First-principles data

[MACE-MPA-0 (machine-learned potential)] AgLuSe2(0 0 1) surface in P212121, 6.7 Å film: surface formation energy = 0.39 J/m²